Computed values

Q: What does r2SCAN give for Y on Si's site in 4H-SiC (P63mc) (4H polytype, quasi-cubic (k) Si site, neutral, 1 unpaired electron) (remark: rough, as its electronic state depends on the k-points)?
A: The displacement of Y from the lattice site is 0.18 Å.